DFT results

DFT (r2SCAN) run on Au2RhLa6 (space group P21/c) finished: mean atomic volume = 32.3 A^3/atom